Simulation summary

| compound | symmetry | method | calculated energy gap [eV] |
|---|---|---|---|
| NaCrTe2 | R-3m | HSE06 hybrid DFT | 0.7 |